Relaxed structures from a DFT study of a vacancy of Ge next to interstitial H in SiGe (F-43m)

They can include metastable forms and reference structures, such as a clean host or a free molecule. Learned potentials proposed many of the starting structures, and made any amorphous part.

A periodic cell (Ge107HSi108, net moment 1 μB), relaxed in HSE06:
216
Lattice="-0.0001 0 -16.6403 16.6402 0 0.0001 0 -16.6402 0" pbc="T T T"
Ge 11.092 -16.623 -16.626
Ge 16.619 -16.618 -16.629
Ge 2.774 -13.87 -16.636
Ge 8.252 -13.905 -16.615
Ge 13.854 -13.792 -16.605
Ge 5.533 -11.094 -16.635
Ge 8.328 -2.772 -16.638
Ge 5.525 -0.021 -16.634
H 10.368 -11.667 -16.062
Si 12.501 -10.034 -15.639
Si 1.395 -9.706 -15.254
Si 6.924 -9.713 -15.253
Si 9.721 -6.975 -15.28
Si 15.237 -6.962 -15.266
Si 4.16 -6.929 -15.253
Si 1.367 -4.172 -15.255
Si 6.95 -4.174 -15.256
Si 12.475 -4.168 -15.26
Si 1.401 -15.268 -15.246
Si 6.888 -15.286 -15.229
Si 12.48 -15.231 -15.247
Si 9.582 -12.56 -15.168
Si 4.153 -12.484 -15.245
Si 15.316 -12.506 -15.223
Si 4.152 -1.413 -15.246
Si 9.708 -1.383 -15.248
Si 15.243 -1.383 -15.25
Ge 11.12 -8.532 -14.084
Ge 13.863 -16.63 -13.864
Ge 2.774 -11.093 -13.859
Ge 13.855 -11.125 -13.937
Ge 5.544 -8.319 -13.868
Ge 16.635 -8.328 -13.876
Ge 8.342 -5.574 -13.877
Ge 13.852 -5.576 -13.885
Ge 2.764 -5.549 -13.869
Ge 5.555 -2.792 -13.865
Ge 11.094 -2.777 -13.868
Ge 16.624 -2.782 -13.867
Ge 2.773 -0.023 -13.857
Ge 8.31 -0.011 -13.856
Ge 0.041 -13.889 -13.84
Ge 5.519 -13.881 -13.848
Ge 11.076 -13.884 -13.846
Ge 8.251 -11.115 -13.824
Si 12.46 -7.051 -12.597
Si 4.144 -15.269 -12.46
Si 9.693 -15.267 -12.462
Si 15.257 -15.256 -12.473
Si 1.401 -12.483 -12.461
Si 12.48 -12.482 -12.498
Si 4.16 -9.707 -12.476
Si 9.717 -9.739 -12.527
Si 15.227 -9.719 -12.52
Si 1.377 -6.937 -12.484
Si 6.94 -6.939 -12.486
Si 4.157 -4.168 -12.48
Si 9.711 -4.175 -12.488
Si 15.235 -4.177 -12.487
Si 1.373 -1.399 -12.474
Si 6.931 -1.401 -12.471
Si 12.476 -1.384 -12.48
Si 6.888 -12.5 -12.444
Ge 11.101 -5.609 -11.156
Ge 2.773 -13.872 -11.066
Ge 8.31 -13.873 -11.078
Ge 13.863 -13.865 -11.099
Ge 5.525 -11.095 -11.068
Ge 11.092 -11.103 -11.106
Ge 16.619 -11.1 -11.111
Ge 2.766 -8.321 -11.096
Ge 8.343 -8.331 -11.123
Ge 13.853 -8.337 -11.123
Ge 5.549 -5.553 -11.097
Ge 16.632 -5.549 -11.098
Ge 2.771 -2.778 -11.092
Ge 8.325 -2.787 -11.089
Ge 13.86 -2.778 -11.098
Ge 5.548 -0.008 -11.081
Ge 11.088 -0.006 -11.083
Ge 16.634 -0.006 -11.083
Si 1.374 -15.255 -9.69
Si 6.931 -15.259 -9.688
Si 12.476 -15.249 -9.705
Si 4.152 -12.483 -9.676
Si 9.708 -12.482 -9.706
Si 15.243 -12.479 -9.706
Si 1.369 -9.708 -9.72
Si 6.95 -9.711 -9.72
Si 12.474 -9.712 -9.716
Si 4.16 -6.936 -9.711
Si 9.711 -6.942 -9.722
Si 15.237 -6.939 -9.726
Si 1.381 -4.162 -9.708
Si 6.931 -4.165 -9.705
Si 12.471 -4.184 -9.735
Si 4.154 -1.389 -9.7
Si 9.704 -1.391 -9.698
Si 15.243 -1.389 -9.699
Ge 2.771 -16.637 -8.311
Ge 13.86 -16.632 -8.311
Ge 5.555 -13.864 -8.297
Ge 11.095 -13.862 -8.312
Ge 16.624 -13.862 -8.306
Ge 2.751 -11.09 -8.313
Ge 8.328 -11.091 -8.317
Ge 13.86 -11.09 -8.319
Ge 5.56 -8.32 -8.335
Ge 11.095 -8.32 -8.324
Ge 16.629 -8.318 -8.332
Ge 2.774 -5.545 -8.325
Ge 8.327 -5.548 -8.327
Ge 13.862 -5.545 -8.331
Ge -0.001 -2.77 -8.319
Ge 5.547 -2.773 -8.316
Ge 11.097 -2.771 -8.317
Ge 8.326 0.001 -8.302
Si 4.157 -15.249 -6.921
Si 9.711 -15.241 -6.914
Si 15.235 -15.243 -6.912
Si 1.367 -12.474 -6.917
Si 6.95 -12.473 -6.915
Si 12.475 -12.47 -6.921
Si 4.166 -9.703 -6.949
Si 9.712 -9.702 -6.929
Si 15.248 -9.701 -6.936
Si 1.38 -6.928 -6.945
Si 6.937 -6.932 -6.938
Si 12.479 -6.927 -6.938
Si 4.157 -4.157 -6.932
Si 9.706 -4.153 -6.936
Si 15.246 -4.15 -6.939
Si 1.381 -1.381 -6.927
Si 6.931 -1.384 -6.924
Si 12.471 -1.353 -6.904
Ge 2.784 -8.311 -5.568
Ge 13.871 -8.307 -5.551
Ge 0 -5.533 -5.556
Ge 11.094 -5.537 -5.552
Ge 5.549 -16.632 -5.536
Ge 11.101 -16.573 -5.479
Ge 16.632 -16.631 -5.539
Ge 2.765 -13.861 -5.54
Ge 8.342 -13.852 -5.515
Ge 13.852 -13.844 -5.513
Ge 5.545 -11.088 -5.547
Ge 11.098 -11.078 -5.529
Ge 16.624 -11.08 -5.529
Ge 8.32 -8.318 -5.545
Ge 5.553 -5.539 -5.55
Ge 2.774 -2.764 -5.544
Ge 8.327 -2.761 -5.54
Ge 13.863 -2.758 -5.544
Si 1.378 -15.246 -4.152
Si 4.16 -12.477 -4.16
Si 1.408 -9.698 -4.178
Si 6.925 -9.695 -4.156
Si 12.494 -9.688 -4.155
Si 4.157 -6.92 -4.168
Si 9.702 -6.922 -4.167
Si 15.263 -6.92 -4.168
Si 6.937 -4.151 -4.157
Si 12.479 -4.151 -4.162
Si 1.38 -4.144 -4.16
Si 4.16 -1.378 -4.153
Si 15.237 -1.363 -4.15
Si 6.94 -15.243 -4.15
Si 15.237 -12.463 -4.127
Si 9.721 -12.449 -4.113
Si 9.711 -1.367 -4.146
Si 12.46 -15.133 -4.038
Ge 2.766 -16.633 -2.768
Ge 8.343 -16.606 -2.758
Ge 13.854 -16.606 -2.751
Ge 5.544 -13.862 -2.77
Ge 16.635 -13.854 -2.761
Ge 2.776 -11.089 -2.776
Ge 8.314 -11.077 -2.753
Ge 0.054 -8.285 -2.804
Ge 5.535 -8.311 -2.778
Ge 11.098 -8.305 -2.784
Ge 2.784 -5.521 -2.778
Ge 8.32 -5.544 -2.771
Ge 13.871 -5.538 -2.782
Ge 5.56 -2.754 -2.769
Ge 11.095 -2.764 -2.769
Ge 16.629 -2.757 -2.771
Ge 13.879 -11.039 -2.728
Ge 11.121 -13.645 -2.557
Si 4.16 -15.253 -1.382
Si 9.718 -15.202 -1.35
Si 15.227 -15.21 -1.37
Si 1.395 -12.475 -1.383
Si 6.924 -12.476 -1.376
Si 4.157 -9.702 -1.387
Si 9.725 -9.688 -1.401
Si 15.331 -9.664 -1.425
Si 1.408 -6.911 -1.391
Si 6.925 -6.933 -1.394
Si 12.494 -6.934 -1.401
Si 9.712 -4.16 -1.386
Si 15.248 -4.153 -1.388
Si 4.166 -4.14 -1.386
Si 1.37 -1.369 -1.381
Si 6.95 -1.369 -1.378
Si 12.474 -1.372 -1.377
Si 12.5 -12.09 -1.055
Ge 13.879 -8.361 -0.051
Ge 0.012 -11.089 0
Ge 2.776 -8.313 0
Ge 8.315 -8.336 -0.012
Ge 11.098 -5.56 -0.01
Ge 16.624 -5.56 -0.009
Ge 5.545 -5.541 -0.001
Ge 2.751 -2.776 0.002
Ge 13.86 -2.77 0.002

A periodic cell (Ge107HSi108, charge -2, net moment 1 μB), relaxed in HSE06:
216
Lattice="-0.0001 0 -16.6403 16.6402 0 0.0001 0 -16.6402 0" pbc="T T T"
Ge 11.089 -16.612 -16.636
Ge 8.288 -13.88 -16.636
Ge 16.62 -11.085 -16.639
Ge 13.843 -8.363 -16.612
Ge 16.633 -5.549 -16.637
Ge 5.535 -0.008 -16.638
H 10.449 -11.641 -15.998
Si 12.401 -9.99 -15.547
Si 1.382 -15.253 -15.253
Si 12.484 -15.205 -15.272
Si 4.159 -12.477 -15.256
Si 1.38 -9.704 -15.258
Si 6.97 -9.709 -15.279
Si 9.732 -7.009 -15.28
Si 4.169 -6.935 -15.258
Si 15.239 -6.947 -15.267
Si 1.381 -4.16 -15.256
Si 6.95 -4.18 -15.259
Si 12.476 -4.173 -15.262
Si 4.157 -1.399 -15.252
Si 9.71 -1.379 -15.257
Si 15.244 -1.377 -15.254
Si 6.913 -15.263 -15.25
Si 9.615 -12.55 -15.163
Si 15.235 -12.476 -15.243
Ge 11.171 -8.464 -14.008
Ge 13.855 -16.616 -13.882
Ge 5.532 -13.871 -13.859
Ge 16.638 -13.86 -13.875
Ge 2.77 -11.09 -13.87
Ge 13.846 -11.042 -13.913
Ge 5.568 -8.329 -13.888
Ge 16.631 -8.319 -13.867
Ge 8.35 -5.587 -13.897
Ge 13.859 -5.564 -13.871
Ge 2.775 -5.548 -13.872
Ge 5.556 -2.788 -13.874
Ge 11.095 -2.776 -13.875
Ge 16.63 -2.773 -13.87
Ge 2.767 -0.007 -13.868
Ge 8.317 -0.001 -13.865
Ge 11.089 -13.88 -13.836
Ge 8.276 -11.105 -13.823
Si 4.149 -15.259 -12.474
Si 9.703 -15.263 -12.461
Si 15.252 -15.246 -12.484
Si 1.383 -12.478 -12.481
Si 12.497 -12.458 -12.501
Si 4.169 -9.705 -12.491
Si 9.731 -9.71 -12.518
Si 15.244 -9.716 -12.486
Si 12.46 -7.001 -12.542
Si 1.384 -6.934 -12.486
Si 6.945 -6.939 -12.492
Si 4.162 -4.163 -12.482
Si 9.712 -4.18 -12.497
Si 15.241 -4.165 -12.486
Si 1.378 -1.389 -12.478
Si 6.934 -1.394 -12.482
Si 12.477 -1.377 -12.491
Si 6.902 -12.489 -12.449
Ge 16.632 -16.635 -11.092
Ge 2.764 -13.865 -11.088
Ge 8.312 -13.871 -11.08
Ge 13.862 -13.856 -11.101
Ge 5.526 -11.093 -11.073
Ge 11.094 -11.096 -11.104
Ge 16.638 -11.088 -11.095
Ge 2.778 -8.32 -11.102
Ge 8.34 -8.329 -11.115
Ge 13.865 -8.32 -11.105
Ge 5.554 -5.553 -11.101
Ge 11.105 -5.578 -11.127
Ge 16.637 -5.545 -11.097
Ge 2.772 -2.774 -11.095
Ge 8.326 -2.788 -11.103
Ge 13.862 -2.767 -11.1
Ge 5.545 -0.005 -11.093
Ge 11.091 -0.008 -11.083
Si 6.927 -15.259 -9.696
Si 1.375 -15.249 -9.698
Si 12.479 -15.246 -9.707
Si 4.141 -12.48 -9.688
Si 9.709 -12.477 -9.706
Si 15.25 -12.475 -9.706
Si 1.388 -9.706 -9.711
Si 6.944 -9.705 -9.716
Si 12.478 -9.705 -9.713
Si 4.164 -6.934 -9.711
Si 9.71 -6.935 -9.717
Si 15.246 -6.931 -9.712
Si 1.383 -4.159 -9.707
Si 6.935 -4.163 -9.709
Si 12.474 -4.165 -9.724
Si 4.156 -1.386 -9.703
Si 9.705 -1.398 -9.704
Si 15.245 -1.381 -9.703
Ge 2.768 -16.635 -8.315
Ge 13.86 -16.63 -8.31
Ge 5.541 -13.865 -8.311
Ge 11.093 -13.863 -8.315
Ge 16.627 -13.86 -8.307
Ge 2.756 -11.089 -8.303
Ge 8.323 -11.09 -8.318
Ge 13.861 -11.09 -8.318
Ge 0.001 -8.317 -8.326
Ge 5.554 -8.32 -8.325
Ge 11.093 -8.319 -8.322
Ge 2.775 -5.546 -8.322
Ge 8.325 -5.548 -8.323
Ge 13.865 -5.536 -8.326
Ge 5.547 -2.774 -8.319
Ge 11.096 -2.774 -8.315
Ge 16.637 -2.767 -8.319
Ge 8.321 -0.007 -8.314
Si 9.705 -15.253 -6.929
Si 4.151 -15.249 -6.922
Si 15.236 -15.239 -6.913
Si 1.363 -12.471 -6.91
Si 6.934 -12.478 -6.93
Si 12.473 -12.469 -6.922
Si 4.163 -9.706 -6.936
Si 9.71 -9.704 -6.927
Si 15.253 -9.7 -6.936
Si 1.386 -6.93 -6.934
Si 6.939 -6.934 -6.932
Si 12.48 -6.922 -6.939
Si 4.16 -4.159 -6.931
Si 9.709 -4.16 -6.929
Si 15.248 -4.149 -6.93
Si 1.379 -1.379 -6.927
Si 6.931 -1.389 -6.925
Si 12.471 -1.368 -6.915
Ge 13.869 -8.308 -5.558
Ge 5.545 -16.635 -5.539
Ge 11.097 -16.603 -5.51
Ge 16.63 -16.63 -5.537
Ge 2.76 -13.86 -5.534
Ge 8.328 -13.859 -5.544
Ge 13.848 -13.851 -5.516
Ge 5.548 -11.088 -5.545
Ge 11.091 -11.085 -5.527
Ge 16.609 -11.087 -5.516
Ge 2.779 -8.317 -5.548
Ge 8.32 -8.319 -5.538
Ge 0 -5.537 -5.547
Ge 5.55 -5.545 -5.544
Ge 11.09 -5.549 -5.54
Ge 2.772 -2.767 -5.544
Ge 8.323 -2.773 -5.537
Ge 13.861 -2.761 -5.537
Si 6.938 -15.245 -4.158
Si 4.159 -12.475 -4.157
Si 1.389 -9.7 -4.16
Si 6.939 -9.715 -4.152
Si 12.488 -9.675 -4.162
Si 4.164 -6.931 -4.154
Si 15.256 -6.926 -4.163
Si 12.479 -4.159 -4.155
Si 1.383 -4.149 -4.155
Si 4.156 -1.38 -4.152
Si 9.707 -1.376 -4.151
Si 1.366 -15.239 -4.143
Si 12.441 -15.176 -4.087
Si 9.696 -12.475 -4.14
Si 15.2 -12.45 -4.107
Si 9.719 -6.947 -4.146
Si 6.939 -4.165 -4.149
Si 15.236 -1.363 -4.143
Ge 2.763 -16.63 -2.767
Ge 8.335 -16.616 -2.762
Ge 13.85 -16.6 -2.757
Ge 5.554 -13.856 -2.769
Ge 16.61 -13.851 -2.755
Ge 2.771 -11.09 -2.768
Ge 8.365 -11.041 -2.752
Ge 11.063 -8.363 -2.75
Ge 0.012 -8.307 -2.777
Ge 5.558 -8.32 -2.772
Ge 8.324 -5.564 -2.766
Ge 13.859 -5.555 -2.766
Ge 2.779 -5.535 -2.772
Ge 5.553 -2.766 -2.769
Ge 11.093 -2.769 -2.766
Ge 16.63 -2.761 -2.768
Ge 13.8 -11.061 -2.706
Ge 11.134 -13.698 -2.647
Si 4.16 -15.246 -1.386
Si 9.725 -15.205 -1.39
Si 1.375 -12.469 -1.38
Si 6.953 -12.458 -1.404
Si 4.166 -9.705 -1.385
Si 15.256 -9.675 -1.396
Si 6.993 -7 -1.367
Si 12.487 -6.971 -1.394
Si 1.392 -6.922 -1.387
Si 4.177 -4.164 -1.381
Si 9.715 -4.173 -1.383
Si 15.248 -4.159 -1.386
Si 1.369 -1.368 -1.378
Si 6.944 -1.377 -1.384
Si 12.473 -1.37 -1.38
Si 15.181 -15.178 -1.348
Si 9.998 -9.987 -1.307
Si 12.22 -12.019 -1.122
Ge 8.458 -8.462 -0.079
Ge 16.604 -16.604 -0.004
Ge 2.768 -13.863 0
Ge 13.742 -13.7 -0.041
Ge 5.556 -11.096 -0.001
Ge 2.775 -8.318 0
Ge 5.579 -5.577 -0.012
Ge 11.1 -5.577 -0.007
Ge 2.767 -2.774 -0.003
Ge 8.328 -2.776 -0.002
Ge 13.859 -2.77 0
